Relaxed structures from a DFT study of interstitial Cu at the Ga core of the perfect 60° dislocation in GaAs (F-43m)

They can include metastable forms and reference structures, such as a clean host or a free molecule. Learned potentials proposed many of the starting structures, and made any amorphous part.

The defect in the dipole's cell (As288CuGa288, charge +1), relaxed in r2SCAN:
577
Lattice="18.9511 -19.7375 -0.8986 22.6495 19.7375 0.508 0 0 16.0337" pbc="T T T"
As 24.802 -0.433 -0.23
As 22.976 -3.714 0.012
Ga 18.321 -2.881 -0.002
Ga 25.269 -2.871 0.009
Ga 23.16 -6.177 0.14
As 16.089 -3.756 0.088
As 29.989 -3.546 0.09
As 20.655 -16.859 0.217
Ga 23.033 -16.031 0.212
As 23.183 -13.567 0.24
As 25.58 -10.298 0.231
Ga 20.92 -9.454 0.225
As 20.858 -6.995 0.164
As 27.886 -6.976 0.197
Ga 16.259 -6.195 0.226
Ga 30.2 -6.065 0.247
Ga 16.154 -16.009 0.278
As 16.282 -13.564 0.334
Ga 25.544 -12.784 0.254
Ga 18.586 -12.733 0.271
As 18.618 -10.281 0.271
Ga 27.919 -9.48 0.269
Ga 14.064 -9.478 0.391
As 14.004 -7.058 0.395
Ga 11.64 -3.021 0.421
As 11.135 -0.646 0.388
As 11.78 -10.285 0.518
Ga 9.469 -6.371 0.626
Ga 33.42 -2.604 0.592
As 7.157 -7.052 0.732
As 9.467 -3.99 0.749
As 40.452 -0.43 0.675
Ga 36.019 0.521 0.719
As 33.623 -0.193 0.752
Ga 5.175 -2.858 0.882
As 36.49 2.925 0.85
Ga 32.133 3.979 1.018
Ga 34.441 7.049 0.968
As 5.714 -0.443 1.079
Ga 8.138 0.328 1.071
Ga 1.223 0.445 1.057
As 8.823 2.74 1.142
As 32.128 6.364 1.067
As 29.9 3.113 1.153
Ga 27.557 7.07 1.246
Ga 29.809 10.279 1.171
Ga 11.354 3.444 1.267
As 11.31 5.996 1.252
Ga 13.645 6.912 1.329
As 13.65 9.437 1.279
As 27.518 9.49 1.264
Ga 25.332 13.586 1.347
Ga 25.435 3.744 1.419
As 18.399 6.149 1.411
As 25.307 6.188 1.359
Ga 20.704 6.979 1.408
As 20.665 9.441 1.383
Ga 15.998 10.247 1.355
Ga 22.97 10.278 1.358
As 16.075 12.741 1.365
As 23.027 12.735 1.389
Ga 18.436 13.549 1.403
As 25.509 16.037 1.428
As 14.439 -0.546 1.545
As 16.245 2.832 1.464
As 23.201 2.86 1.507
Ga 18.546 3.683 1.493
As 18.663 16.018 1.491
Ga 21.04 16.872 1.48
As 21.35 -0.441 1.75
Ga 16.666 0.384 1.669
Ga 23.604 0.422 1.734
As 28.27 -0.336 1.774
As 19.499 -3.719 2.026
Ga 21.769 -2.882 1.988
Ga 30.284 0.901 2.041
As 26.568 -3.661 2.056
Ga 14.924 -2.931 2.074
Ga 28.889 -2.737 2.149
Ga 19.553 -16.018 2.231
Ga 22.04 -12.735 2.246
As 22.084 -10.27 2.232
Ga 24.412 -9.459 2.227
As 17.411 -7.014 2.231
As 24.368 -6.982 2.162
Ga 19.686 -6.172 2.161
Ga 26.691 -6.145 2.187
As 17.216 -16.872 2.27
As 19.711 -13.561 2.268
As 29.108 -10.324 2.292
Ga 17.478 -9.458 2.281
As 31.451 -6.877 2.289
Ga 15.182 -12.722 2.354
As 15.194 -10.29 2.381
Ga 12.864 -6.265 2.417
Ga 33.845 -6.155 2.45
As 12.743 -3.853 2.404
Ga 10.634 -9.52 2.545
As 10.608 -7.123 2.603
As 34.123 -3.667 2.615
Ga 36.544 -2.845 2.623
As 37.014 -0.413 2.71
Ga 39.395 0.434 2.695
Ga 6.071 -6.21 2.76
Ga 8.459 -3.097 2.795
Ga 32.581 0.751 2.807
As 6.158 -3.78 2.861
Ga 35.467 3.807 2.881
As 33.174 3.104 2.992
As 35.538 6.224 2.953
As 9.049 -0.731 3.096
As 2.286 -0.416 3.056
Ga 4.662 0.435 3.084
As 5.211 2.862 3.113
Ga 7.657 3.617 3.142
Ga 30.991 7.118 3.096
Ga 28.754 3.903 3.177
As 7.757 6.108 3.164
As 28.714 6.309 3.234
Ga 10.136 6.883 3.236
As 30.959 9.517 3.153
As 12.663 2.702 3.309
Ga 12.475 10.318 3.256
Ga 26.39 10.302 3.284
As 26.422 12.737 3.335
Ga 13.14 0.231 3.426
As 26.59 2.917 3.429
Ga 14.981 3.632 3.425
As 14.873 6.119 3.357
As 21.876 6.159 3.417
Ga 17.2 6.959 3.402
Ga 24.154 7.006 3.367
As 17.176 9.438 3.37
As 24.107 9.455 3.355
Ga 19.505 10.259 3.387
As 19.573 12.728 3.408
Ga 21.905 13.563 3.404
As 19.757 2.857 3.522
Ga 22.03 3.703 3.496
As 22.116 16.02 3.477
Ga 24.451 16.89 3.45
As 17.889 -0.447 3.72
Ga 20.147 0.411 3.713
Ga 27.032 0.505 3.732
As 24.815 -0.433 3.778
As 22.994 -3.711 4.019
Ga 18.322 -2.88 4.008
Ga 25.294 -2.872 4.018
As 16.089 -3.755 4.097
As 20.657 -16.857 4.227
Ga 23.036 -16.025 4.221
As 23.191 -13.558 4.249
As 25.601 -10.276 4.24
Ga 20.921 -9.453 4.234
As 20.861 -6.994 4.173
As 27.947 -6.92 4.21
Ga 16.259 -6.194 4.235
Ga 23.165 -6.174 4.15
As 30.335 -3.429 4.183
Ga 16.134 -16.027 4.286
As 16.276 -13.576 4.343
Ga 25.553 -12.768 4.262
Ga 18.581 -12.738 4.28
As 18.618 -10.284 4.28
Ga 27.945 -9.444 4.278
Ga 30.287 -5.993 4.275
Ga 14.064 -9.477 4.401
As 14.004 -7.057 4.403
Ga 11.638 -3.019 4.428
As 11.135 -0.644 4.399
As 11.78 -10.284 4.527
Ga 32.871 -2.707 4.532
Ga 9.469 -6.37 4.634
As 7.157 -7.052 4.74
As 40.453 -0.433 4.689
Ga 35.934 0.462 4.717
As 9.466 -3.989 4.757
As 33.515 -0.3 4.759
Ga 5.176 -2.859 4.892
As 36.469 2.88 4.858
Ga 32.135 3.979 5.03
Ga 34.441 7.051 4.979
As 5.718 -0.444 5.089
Ga 8.142 0.328 5.08
Ga 1.221 0.446 5.068
As 32.128 6.365 5.078
As 8.825 2.741 5.151
As 29.904 3.108 5.159
Ga 29.809 10.279 5.179
Ga 11.355 3.445 5.276
As 11.311 5.999 5.26
Ga 13.644 6.92 5.335
Ga 27.557 7.073 5.256
As 13.648 9.446 5.282
As 27.518 9.492 5.273
Ga 25.435 3.745 5.427
As 18.399 6.151 5.42
As 25.308 6.188 5.367
Ga 20.704 6.981 5.416
As 20.664 9.443 5.392
Ga 15.994 10.264 5.363
Ga 22.969 10.278 5.367
As 23.026 12.735 5.399
As 16.056 12.756 5.37
Ga 18.423 13.551 5.414
Ga 25.332 13.584 5.357
As 25.51 16.036 5.44
As 16.245 2.833 5.471
As 23.202 2.86 5.514
Ga 18.546 3.684 5.501
As 18.667 16.015 5.511
Ga 21.034 16.868 5.497
As 14.438 -0.546 5.552
Ga 16.664 0.385 5.675
Ga 23.608 0.422 5.738
As 21.353 -0.441 5.756
As 28.269 -0.351 5.786
As 19.506 -3.718 6.033
Ga 21.779 -2.882 5.992
As 26.594 -3.656 6.06
Ga 14.92 -2.931 6.08
Ga 28.937 -2.763 6.121
Ga 30.264 0.906 6.092
Ga 19.546 -16.019 6.238
As 22.088 -10.268 6.24
Ga 24.417 -9.454 6.234
As 17.412 -7.014 6.239
As 24.379 -6.977 6.168
Ga 19.688 -6.171 6.169
Ga 26.704 -6.136 6.19
As 17.208 -16.878 6.276
As 19.711 -13.562 6.276
Ga 22.041 -12.734 6.253
As 29.111 -10.319 6.302
Ga 17.478 -9.459 6.289
As 31.465 -6.884 6.313
Ga 15.18 -12.725 6.361
As 15.194 -10.293 6.389
Ga 12.862 -6.265 6.425
As 12.74 -3.853 6.411
Ga 33.841 -6.123 6.467
As 34.014 -3.635 6.528
Ga 10.632 -9.519 6.554
As 10.606 -7.123 6.612
Ga 36.457 -2.853 6.594
As 36.983 -0.427 6.706
Ga 39.369 0.428 6.695
Ga 6.071 -6.211 6.769
Ga 8.461 -3.097 6.804
Ga 32.568 0.74 6.808
As 6.16 -3.781 6.87
Ga 35.464 3.798 6.881
As 33.173 3.092 6.999
As 35.538 6.217 6.96
As 9.048 -0.73 7.107
As 2.286 -0.417 7.064
Ga 4.663 0.436 7.091
As 5.212 2.863 7.121
Ga 7.658 3.619 7.15
Ga 30.99 7.118 7.105
Ga 28.755 3.902 7.18
As 7.759 6.111 7.173
As 28.714 6.308 7.242
Ga 10.136 6.887 7.243
As 30.958 9.517 7.162
As 12.664 2.702 7.318
Ga 12.478 10.317 7.266
Ga 26.39 10.3 7.295
As 26.423 12.735 7.344
Ga 13.142 0.231 7.436
As 26.591 2.916 7.436
Ga 14.981 3.634 7.432
As 14.872 6.122 7.363
As 21.876 6.159 7.425
Ga 17.199 6.963 7.41
Ga 24.154 7.005 7.376
As 17.173 9.443 7.376
As 24.108 9.453 7.363
Ga 19.503 10.26 7.396
As 19.567 12.727 7.418
Ga 21.9 13.562 7.412
As 19.756 2.857 7.529
Ga 22.029 3.703 7.502
As 22.115 16.019 7.49
Ga 24.449 16.889 7.461
As 17.887 -0.446 7.725
Ga 20.144 0.411 7.717
Ga 27.027 0.502 7.733
As 24.811 -0.433 7.786
As 23.002 -3.709 8.023
Ga 18.315 -2.881 8.009
Ga 25.308 -2.869 8.019
As 16.084 -3.757 8.101
As 20.653 -16.858 8.233
Ga 23.033 -16.025 8.228
As 25.601 -10.276 8.248
Ga 20.922 -9.453 8.241
As 20.864 -6.993 8.179
As 27.947 -6.92 8.22
Ga 16.257 -6.195 8.241
Ga 23.169 -6.172 8.155
As 30.328 -3.433 8.206
Ga 16.13 -16.029 8.292
As 16.275 -13.578 8.35
As 23.19 -13.559 8.256
Ga 25.553 -12.768 8.27
Ga 18.58 -12.739 8.287
As 18.618 -10.285 8.287
Ga 27.946 -9.443 8.287
Ga 30.286 -5.993 8.287
Ga 14.062 -9.479 8.407
As 14.002 -7.059 8.411
Ga 11.64 -3.021 8.438
As 11.137 -0.646 8.404
As 11.778 -10.286 8.534
Ga 32.864 -2.728 8.518
Ga 9.469 -6.371 8.644
As 7.157 -7.053 8.749
As 40.44 -0.435 8.688
Ga 35.923 0.455 8.717
As 9.468 -3.99 8.766
As 33.51 -0.314 8.761
Ga 5.18 -2.859 8.9
As 36.465 2.875 8.863
Ga 32.134 3.975 9.033
Ga 34.439 7.048 8.984
As 5.717 -0.443 9.096
Ga 8.139 0.328 9.088
Ga 1.214 0.444 9.071
As 32.127 6.361 9.085
As 8.825 2.741 9.158
As 29.901 3.108 9.167
Ga 29.808 10.278 9.189
Ga 11.355 3.446 9.283
As 11.312 6 9.268
Ga 13.645 6.919 9.344
Ga 27.558 7.067 9.267
As 13.649 9.445 9.292
As 27.518 9.487 9.283
Ga 25.435 3.743 9.434
As 18.399 6.149 9.426
As 25.307 6.186 9.376
Ga 20.704 6.979 9.424
As 20.664 9.441 9.399
Ga 15.993 10.269 9.37
Ga 22.969 10.277 9.375
As 23.025 12.733 9.405
As 16.055 12.763 9.377
Ga 18.418 13.557 9.423
Ga 25.332 13.584 9.365
As 25.516 16.034 9.445
As 16.245 2.833 9.479
As 23.2 2.861 9.521
Ga 18.546 3.683 9.508
As 18.622 16.023 9.49
Ga 21.004 16.869 9.494
As 14.439 -0.547 9.561
Ga 16.666 0.384 9.684
Ga 23.598 0.423 9.742
As 21.345 -0.441 9.76
As 28.261 -0.347 9.795
As 19.491 -3.721 10.031
Ga 21.757 -2.883 9.983
As 26.581 -3.658 10.074
Ga 14.923 -2.932 10.089
Ga 28.922 -2.755 10.123
Ga 30.262 0.904 10.092
Ga 19.547 -16.019 10.244
As 22.087 -10.27 10.247
Ga 24.416 -9.456 10.241
As 17.408 -7.016 10.245
As 24.376 -6.979 10.175
Ga 19.683 -6.174 10.172
Ga 26.701 -6.139 10.197
As 17.208 -16.876 10.282
As 19.71 -13.562 10.284
Ga 22.04 -12.735 10.261
As 29.11 -10.322 10.31
Ga 17.476 -9.46 10.295
As 31.46 -6.89 10.325
Ga 15.179 -12.725 10.367
As 15.192 -10.294 10.396
Ga 12.863 -6.266 10.433
As 12.742 -3.854 10.421
Ga 33.835 -6.137 10.478
As 34.011 -3.644 10.528
Ga 10.632 -9.521 10.562
As 10.607 -7.124 10.62
Ga 36.458 -2.848 10.598
As 36.987 -0.424 10.707
Ga 39.375 0.43 10.7
Ga 6.071 -6.211 10.777
Ga 8.462 -3.098 10.813
Ga 32.57 0.741 10.798
As 6.161 -3.78 10.879
Ga 35.462 3.8 10.882
As 33.172 3.091 11.005
As 35.536 6.218 10.966
As 9.051 -0.731 11.113
As 2.286 -0.416 11.066
Ga 4.662 0.436 11.097
As 5.212 2.863 11.127
Ga 30.99 7.114 11.113
Ga 7.658 3.618 11.157
Ga 28.757 3.891 11.195
As 7.758 6.11 11.18
As 30.958 9.514 11.17
As 12.664 2.701 11.325
As 28.715 6.299 11.254
Ga 10.136 6.884 11.251
Ga 12.477 10.311 11.276
Ga 26.39 10.3 11.302
Ga 13.141 0.23 11.443
As 26.586 2.914 11.445
Ga 14.982 3.631 11.44
As 14.873 6.118 11.371
As 21.876 6.158 11.433
Ga 17.2 6.959 11.416
Ga 24.154 7.005 11.384
As 17.175 9.439 11.379
As 24.108 9.453 11.371
Ga 19.503 10.26 11.403
As 19.568 12.729 11.421
As 26.423 12.736 11.352
Ga 21.902 13.561 11.418
As 19.756 2.856 11.538
Ga 22.029 3.702 11.511
As 22.115 16.019 11.477
Ga 24.45 16.889 11.46
As 17.887 -0.448 11.735
Ga 20.144 0.409 11.726
Ga 27.014 0.499 11.743
As 24.794 -0.431 11.788
As 22.952 -3.719 12.013
Ga 18.321 -2.882 12.02
Ga 25.234 -2.874 11.994
As 16.088 -3.757 12.111
As 20.657 -16.857 12.239
Ga 23.036 -16.026 12.235
Ga 20.916 -9.458 12.248
As 20.852 -6.999 12.185
As 27.94 -6.928 12.228
Ga 16.258 -6.196 12.25
Ga 23.153 -6.181 12.156
Ga 16.136 -16.024 12.298
As 23.189 -13.56 12.264
Ga 25.552 -12.772 12.278
Ga 18.58 -12.739 12.295
As 18.614 -10.287 12.294
As 25.598 -10.28 12.256
Ga 27.943 -9.451 12.295
Ga 30.282 -6.008 12.301
As 30.293 -3.446 12.267
As 16.275 -13.574 12.357
Ga 14.062 -9.481 12.416
As 14.003 -7.06 12.419
Ga 11.64 -3.02 12.447
As 11.136 -0.645 12.416
As 11.777 -10.289 12.542
Ga 32.912 -2.679 12.495
Ga 9.469 -6.371 12.652
As 40.455 -0.431 12.69
Ga 35.951 0.476 12.715
As 7.157 -7.053 12.757
As 9.468 -3.989 12.775
As 33.533 -0.285 12.763
Ga 5.176 -2.858 12.907
As 36.468 2.89 12.868
Ga 32.129 3.966 13.041
Ga 34.437 7.045 12.992
As 5.717 -0.443 13.103
Ga 8.142 0.327 13.095
Ga 1.224 0.446 13.076
As 32.124 6.353 13.093
As 8.825 2.74 13.166
As 29.901 3.078 13.182
Ga 29.808 10.279 13.196
Ga 11.355 3.443 13.291
As 11.311 5.995 13.275
Ga 27.557 7.07 13.273
As 13.65 9.435 13.298
As 27.518 9.489 13.29
Ga 25.433 3.743 13.443
As 18.399 6.149 13.434
As 25.307 6.187 13.384
Ga 13.645 6.911 13.352
Ga 20.704 6.979 13.432
As 20.664 9.441 13.406
Ga 15.996 10.252 13.375
Ga 22.969 10.277 13.383
As 16.062 12.745 13.378
As 23.027 12.734 13.412
Ga 18.426 13.546 13.434
Ga 25.332 13.585 13.372
As 16.245 2.832 13.488
As 23.2 2.86 13.531
Ga 18.546 3.682 13.517
As 18.661 16.016 13.472
As 25.509 16.037 13.451
Ga 21.039 16.87 13.491
As 14.439 -0.547 13.57
Ga 16.666 0.383 13.693
As 21.346 -0.442 13.773
As 28.237 -0.364 13.793
Ga 23.598 0.422 13.755
As 19.498 -3.72 14.048
As 26.44 -3.694 14.034
Ga 21.768 -2.883 14.005
Ga 14.924 -2.932 14.099
Ga 28.719 -2.813 14.097
Ga 30.258 0.862 14.105
Ga 24.403 -9.471 14.248
As 24.348 -6.999 14.18
Ga 19.685 -6.174 14.184
Ga 26.665 -6.168 14.194
As 17.22 -16.862 14.29
Ga 19.556 -16.015 14.252
As 19.71 -13.561 14.292
Ga 22.038 -12.739 14.269
As 22.077 -10.277 14.255
As 29.107 -10.33 14.319
Ga 17.477 -9.46 14.304
As 17.409 -7.016 14.255
As 31.457 -6.906 14.335
Ga 15.18 -12.725 14.376
As 15.192 -10.293 14.405
Ga 12.863 -6.266 14.442
As 12.743 -3.854 14.429
Ga 33.851 -6.192 14.492
As 34.174 -3.686 14.485
Ga 10.633 -9.521 14.57
As 10.607 -7.124 14.628
Ga 36.647 -2.785 14.602
As 37.027 -0.366 14.716
Ga 39.414 0.448 14.706
Ga 6.071 -6.21 14.786
Cu 31.86 -3.169 14.84
Ga 8.459 -3.097 14.821
Ga 32.579 0.732 14.808
As 6.158 -3.78 14.886
Ga 35.461 3.8 14.893
As 33.169 3.089 15.016
As 35.535 6.218 14.975
As 9.048 -0.731 15.123
As 2.285 -0.415 15.077
Ga 4.662 0.435 15.106
As 5.211 2.862 15.136
Ga 30.99 7.116 15.12
Ga 7.657 3.615 15.165
Ga 28.756 3.896 15.195
As 7.756 6.106 15.189
As 30.959 9.515 15.178
As 12.663 2.701 15.334
As 28.714 6.303 15.258
Ga 10.135 6.878 15.259
Ga 12.48 10.293 15.284
Ga 26.39 10.301 15.31
Ga 14.981 3.631 15.449
As 14.872 6.118 15.381
As 21.876 6.159 15.442
Ga 17.2 6.957 15.426
Ga 24.154 7.005 15.392
As 17.176 9.436 15.39
As 24.108 9.454 15.38
Ga 19.505 10.255 15.412
As 19.576 12.724 15.43
As 26.423 12.737 15.36
Ga 21.908 13.563 15.426
Ga 13.142 0.23 15.453
As 19.757 2.856 15.547
As 26.588 2.916 15.454
Ga 22.029 3.703 15.521
As 22.114 16.021 15.493
Ga 24.449 16.89 15.471
As 17.888 -0.448 15.745
Ga 20.145 0.41 15.738
Ga 27.017 0.502 15.747
